Calculated properties

formula	symmetry	functional	result
rhombohedral Co3Zn2Ge2 (cobalt zinc germanide)	R-3m	PBEsol	ΔEf -0.20 eV atom⁻¹
orthorhombic Cd5ZnS4Se2	Pmm2	r2SCAN	electron band mass 0.14 mₑ